Simulation summary

Calculations on interstitial H near the interface of amorphous Al2O3 on β-Ga2O3(-201) (0.2 Å into the β-Ga2O3 from interface 1, bonded to 1 O at charge +1, bonded to 3 Al at charge -1) with HISS (remark: one site in one model; includes a wider rearrangement of the stack; not converged with the cell's size; the same calculation in HSE06 missed its lab check) yield a Hubbard U of the defect level, U_eff, with q = 0 as the middle charge state of -3.24 eV. With TASK, we obtain for O_i near the SiO2/Si-strained Si0.75Ge0.25(001) interface (0.1 Å from interface 1 inside Si0.75Ge0.25, charge-dependent bonding: 2 Si at 0, 2 Si at -2) (remark: one site in one model; its rebonding leaves an atom further out short of a bond; the same calculation in HSE06 missed its lab check) a Hubbard U of the defect level, U_eff, with q = -1 as the middle charge state of -2.82 eV. Calculations on O_i near the a-HfO2/a-InGa3Zn2O8 interface (interface 2, 0.0 Å deep in a-HfO2, charge +2 bonded to 2 O, charge -2 bonded to 2 Hf + 1 In + 1 Zn) with TASK (remark: one site in one model; includes a wider rearrangement of the stack; the defect moves or rebonds away from this site; not converged with the cell's size; the same calculation in HSE06 missed its lab check) yield a Hubbard U of the defect level, U_eff, with q = -1 as the middle charge state of -0.90 eV. With r2SCAN, we obtain for the O interstitial near the SiO2/4H-SiC(1-100) interface (depth of 0.1 Å in amorphous SiO2 from interface 2, 3 Si neighbor(s) in charge state +2, 2 Si neighbor(s) in charge state -2) (remark: one site in one model; includes a wider rearrangement of the stack; the defect moves or rebonds away from this site; its depth differs with its charge; the same calculation in HSE06 missed its lab check) a Hubbard U of the defect level, U_eff, with q = +1 as the middle charge state of 0.67 eV. With r2SCAN, we obtain for Sb on Si's site near the interface of SiO2 on Si(001) (model 3) (1.2 Å from interface 2 in a-SiO2, coordinated by 4 O) (remark: one site in one model; includes a wider rearrangement of the stack; not converged with the cell's size; the same calculation in HSE06 missed its lab check) a Hubbard U of the defect level, U_eff, with q = 0 as the middle charge state of 0.32 eV. With HISS, we obtain for interstitial O near the interface of amorphous Al2O3 on amorphous InGa3Zn2O8 (5.4 Å into the amorphous Al2O3 from interface 1, bonded to 1 Al + 1 O at charge 0, bonded to 3 Al at charge -2) (remark: one site in one model; the same calculation in HSE06 missed its lab check) a Hubbard U of the defect level, U_eff, with q = -1 as the middle charge state of -1.66 eV. Calculations on Zn substituting for Hf near the a-HfO2/a-InGaZn4O7 interface (5.9 Å from interface 1 in a-HfO2, coordinated by 6 O) with r2SCAN (remark: one site in one model; includes a wider rearrangement of the stack; involves a charge at which the stack's own anions bond to each other; not converged with the cell's size; the same calculation in HSE06 missed its lab check) yield a Hubbard U of the defect level, U_eff, with q = -1 as the middle charge state of -0.50 eV. Calculations on near-interface V_Si in a SiO2/Si0.5Ge0.5(001) stack (Si0.5Ge0.5 strained to Si) (7.9 angstroms inside the Si0.5Ge0.5 from interface 1, at a site with 2 Ge and 2 Si bonds) with HSE06 (remark: one site in one model; this method missed its lab check) yield a Hubbard U of the defect level, U_eff, with q = -1 as the middle charge state of 0.25 eV. With r2SCAN, we obtain for interstitial O near the interface of amorphous ZrO2 on amorphous Al2O3 (5.3 Å into the amorphous ZrO2 from interface 1, bonded to 3 Zr at charge +2, bonded to 3 Zr at charge -2) (remark: one site in one model; its depth differs with its charge; the same calculation in HSE06 missed its lab check) a Hubbard U of the defect level, U_eff, with q = 0 as the middle charge state of 1.63 eV. With HISS, we obtain for V_N near the SiO2/GaN(1-100) interface (0.5 angstroms inside the GaN from interface 1, at a site with 3 Ga and 1 Si bonds) (remark: one site in one model; the defect moves or rebonds away from this site; includes a wider rearrangement of the stack; the same calculation in HSE06 missed its lab check) a Hubbard U of the defect level, U_eff, with q = +2 as the middle charge state of -0.85 eV. Calculations on interstitial O near the interface of monoclinic HfO2(001) on amorphous SiO2 (6.3 Å into the monoclinic HfO2 from interface 1, bonded to 3 Hf + 1 O at charge +2, bonded to 3 Hf at charge -2) with HSE06 (remark: one site in one model; this method missed its lab check) yield a Hubbard U of the defect level, U_eff, with q = +1 as the middle charge state of -0.62 eV and a Hubbard U of the defect level, U_eff, with q = 0 as the middle charge state of 1.45 eV. With r2SCAN, we obtain for O_i defect in amorphous In-Ga-Zn oxide, cation ratio In:Ga:Zn = 2:1:2 (at a site where it rests at charge 0 as a peroxide ion, with O bonded to Zn at 1.99 Å, Zn at 2.05 Å, and O bonded to Ga at 2.10 Å, In at 2.24 Å, Zn at 2.25 Å) (remark: a learned potential made the glass; not checked against measurements, and a related check on crystals missed; a single hole may be bound too weakly; one site in one model) an effective correlation energy U_eff of -0.31 eV.